DFT results

| compound | case | functional | density of states within about 0.2 eV of the Fermi level [states/eV per atom] |
|---|---|---|---|
| tantalum disulphide (TaS2) | ultrathin sheet, 2L, θ = 180°, S atop S | r2SCAN meta-GGA | 0.472 |
| niobium(IV) sulfide (NbS2) | ultrathin sheet | r2SCAN meta-GGA | 0.628 |